r2SCAN+rVV10 gives t-ZrO₂ (100)/tetragonal CaHCl (001) a work of separation of 0.334 J/m², a shortest distance across of 3.00 Å and an interface dipole of 0.274 eV. r2SCAN+rVV10 gives Fm-3m Al(111) on P-3m1 BaMg2Sb2(0001), fit 3 (remark: this method failed a lab check: work of separation) a work of separation of 0.831 J/m². r2SCAN+rVV10 gives brenkite (Ca₂(CO₃)F₂) a shear modulus of 39 GPa and a Young's modulus of 102 GPa. r2SCAN+rVV10 with HSE06 band edges gives face-centered cubic Au (111)/orthorhombic SrCaGe (100) (remark: this method failed a lab check: a barrier's change between two metals on one substrate) an electron barrier of 0.735 eV and a hole barrier of 0.121 eV.